NiPt (R-3m), spin polarisation off; DFT (PBEsol); energy relative to the ferromagnetic start: 50.38 meV per Ni atom